## R-3 La4Ti3O12(0001)/P6_3/mmc MoS2(0001) junction
r²SCAN+rVV10 results
separation work: 0.50 J/m2
minimum interfacial distance: 3.18 Å
dipole-induced potential shift at the interface: -0.35 eV

## P-6m2 TaN(11-20)/Pnma SrZnO2(001) junction
r²SCAN+rVV10 results
remark: this method failed a lab check: work of separation
separation work: 2.48 J/m2

## P2/c MgWO4(110)/Pnma Sr3SiO(100) junction
r²SCAN+rVV10 results
separation work: 1.18 J/m2
minimum interfacial distance: 2.43 Å
dipole-induced potential shift at the interface: 1.80 eV

## I4/mmm SrGa4(112)/C2/m Al2O3(100) junction
r²SCAN+rVV10 results
minimum interfacial distance: 2.58 Å
dipole-induced potential shift at the interface: 0.69 eV

## In(101)/InTaO4(−111) interface
r²SCAN+rVV10 results
remark: this method failed a lab check: a work of adhesion's change between two substrates
ideal work of separation (W_sep): 0.76 J/m2
interfacial work of adhesion (bounded above by 2γ of the metal): 0.76 J/m2
contact angle: 63 degrees

## crystalline Zr3Mg on amorphous HfSiO4 with 7 O/nm² between them
r²SCAN with HSE06 band edges results
remark: a learned potential made the glass; doubtful
p-SBH: 4.916 eV

## amorphous La0.7Lu0.3O1.09N0.27 on 4H-SiC
r²SCAN with hybrid band edges results
remark: a learned potential made the glass; this method failed a lab check: barrier for electrons
CBO (La0.7Lu0.3O1.09N0.27 relative to 4H-SiC): -0.135 eV

## Fm-3m PaAs(100) on P-3m1 SrMg2Sb2(0001)
r²SCAN+rVV10 with HSE06 band edges results
remark: this method failed a lab check: a barrier's change between two metals on one substrate
n-SBH: 0.48 eV
p-SBH: 0.82 eV

## substitutional Er on the Co site at the CoSi2(001)/Si(001) interface (7-fold model), 0.84×10¹⁴ per cm²
r2SCAN results
remark: another sort of site lies lower; an idealized interface; this method failed its lab check
ΔSBH for electrons (doped − undoped): -0.18 eV

## P2_13 RhSi(110)/Pa-3 PdAs2(110) junction
r²SCAN+rVV10 results
separation work: 2.06 J/m2
minimum interfacial distance: 2.27 Å
Φ(RhSi) − Φ(PdAs2): 0.35 eV

## amorphous Hf0.7Sm0.3O1.85 on GaN
r2SCAN results
remark: a learned potential made the glass
density ρ of the insulating film: 8.267 g/cc
electronic contribution to the insulator's dielectric constant: 3.978

## ZnS0.625Se0.375/ZnS0.875Te0.125 on ZnS0.875Te0.125(110)
HSE06+SOC results
conduction band discontinuity ΔE_c (positive if higher in ZnS0.875Te0.125): -0.027 eV
valence band discontinuity ΔE_v (positive if higher in ZnS0.625Se0.375): -0.221 eV
computed E_g(ZnS0.625Se0.375): 2.869 eV
computed E_g(ZnS0.875Te0.125): 2.621 eV